Crystal & Symmetry & System & Method & Remark & Result \\
\hline
Mg$_2$Pb$_3$S$_4$Se & R$\bar{3}$m & - & optPBE-vdW & doubtful: it includes the strain energy of another functional's geometry & heat of formation -0.98 eV per atom \\
stannite-type CZTS & - & Rh incorporated on the Sn sublattice (Rh$_{\mathrm{Sn}}$), 1 in 5 & DFT (r2SCAN) & - & a 5.382 Å; unit cell dimension c 10.77 Å; mean dopant–neighbour distance over the 4 closest atoms 2.284 Å; relative change in mean atomic volume -1.591 % \\
Mg$_3$RhAl$_3$Si$_2$ & P$\bar{6}$2m & - & PET-MAD-S 1.6 (machine-learned potential) & without LO-TO splitting & ω$_{max}$(Γ) 348 cm⁻¹ \\
Sr$_2$Ni$_4$SnSb$_3$ & P$\bar{4}$m2 & - & DFT (r2SCAN) & - & a 4.462 Å; unit cell dimension c 10.32 Å \\
CoAs2O6 & P-31m & (10-11) surface, 12.1 Å film & HISS & not the ground state & net magnetization 0.33 μB per atom \\
Co$_7$Pt$_6$ & R$\bar{3}$m & - & MEAM (force field) & - & C11 638.1 GPa; C12 -212.7 GPa; C13 79.53 GPa; C33 531.1 GPa; C44 -1906 GPa \\
Ga$_6$N$_3$P$_2$As & Pm & neutral Ga vacancy defect (Vac$_{\mathrm{Ga}}$) (site 4 of 6), 24-atom cell & DFT (r2SCAN) & - & mean density of states in a window of roughly ±0.4 eV centred on E$_F$ 0.145 states/eV per atom \\
In$_3$AlAs$_3$Sb & Pmm2 & - & DFT (r2SCAN) & - & a 4.335 Å; unit-cell parameter b 8.622 Å; unit cell dimension c 6.120 Å \\
B2 CoFe & Pm$\bar{3}$m & Au incorporated on the Co sublattice (Au$_{\mathrm{Co}}$), 1 in 16 & DFT-PBEsol & - & electron spin polarization in an energy window around E$_F$ -66.12 %; net spin magnetic moment per cell 70.77 μ_B; largest single-site spin moment (m$_{max}$) 2.755 μ_B \\
VSn$_2$Se$_6$ & C2/m & two-dimensional structure, 1 layer & BEEF-vdW & - & net magnetization 0.12 μB per atom \\
Mo$_4$Se$_5$Te$_3$ & Pm & neutral Te vacancy defect (Vac$_{\mathrm{Te}}$) (site 2 of 3), 24-atom cell, from the pure elements & GAM & doubtful: it includes the strain energy of another functional's geometry & defect formation enthalpy ΔH$_f$ 1.66 eV \\
Ta$_3$Ag$_2$ & - & (110) thin film, about 7 Å thick, with Cd for the outermost Ag & DFT-PBEsol & - & mean NN distance 2.740 Å; thickness d from the bottommost to the topmost atom 5.376 Å; distance from a substituted site to the nearest host atom in the film 2.932 Å \\
AuCu$_3$Sn$_2$Bi$_2$(11$\bar{2}$0) surface & P3m1 & 6.4 Å film & hybrid DFT (HSE06) & doubtful & mean density of states in a window of roughly ±0.2 eV centred on E$_F$ 0.366 states/eV per atom \\
La$_2$Pd$_2$O$_5$(101) surface & P4$_2$/m & 8.5 Å film & HISS & - & E$_{vac}$ − E$_{VBM}$ 5.86 eV \\
Al$_4$PSb$_3$ & R3m & neutral Al vacancy defect (Vac$_{\mathrm{Al}}$) (site 1 of 4), 32-atom cell, from the pure elements & PET-OMat-S (machine-learned potential) & - & defect formation enthalpy ΔH$_f$ 2.22 eV \\
Ba$_2$InSnAs & P2$_1$/m & - & DFT (r2SCAN) & - & G$_H$ 15.28 GPa; Hill-averaged Young's modulus 38.38 GPa; polycrystalline Poisson's ratio ν (Hill average) 0.256; polycrystalline P-wave velocity 3.033 km s⁻¹; S-wave velocity of the polycrystalline material 1.738 km s⁻¹; elastic-constant Debye temperature T$_D$ 170.6 K \\